Computed values

According to WC, a (110) film of tin arsenide (SnAs) (t ≈ 12 Å, outermost Sn atoms replaced with Ge) (remark: doubtful) has a density of states within about 0.2 eV of the Fermi energy of 0.376 states/eV per atom.
At the HSE level, the MnCo(100) surface (Pmma, #51) (9.7 Å thick) shows a density of states within about 0.2 eV of the Fermi energy of 0.690 states/eV per atom.
At the r²SCAN level, the TaCrB4(11-20) surface (P6/mmm, #191) (7.6 Å thick) shows a density of states within about 0.2 eV of the Fermi energy of 0.382 states/eV per atom, a spin polarization ratio near the Fermi energy of 55.47 % and a largest single-site spin moment (m_max) of 1.890 Bohr magnetons.
At the optB88-vdW level, the BaSr8Ca4(100) surface (I4/m, #87) (22.1 Å thick) shows a density of states within about 0.2 eV of the Fermi energy of 1.359 states/eV per atom.
According to r²SCAN, the (101) surface of La2Sc4Ge3O2 (I4/mmm) (12.6 Å film) has a density of states within about 0.2 eV of the Fermi energy of 0.622 states/eV per atom.
According to GGA-PBEsol, a (10-10) film of La3Pt2NiSn3 (roughly 13 angstroms thick, using the ordered phase's crystallographic axes) has a density of states within about 0.2 eV of the Fermi energy of 0.518 states/eV per atom.
According to v2-sregTM, a sheet of Ag2BrCl3 (Pm, #6) (3 layers thick) has a density of states within about 0.2 eV of the Fermi energy of 0.850 states/eV per atom.
At the r²SCAN level, a (100) film of CuNiO2 (ca. 7 Å thick, in the ordered crystal's own setting, outermost Cu sites occupied by Ag) shows a density of states within about 0.2 eV of the Fermi energy of 0.459 states/eV per atom, a spin polarization ratio near the Fermi energy of -50.87 % and a largest single-site spin moment (m_max) of 1.002 Bohr magnetons.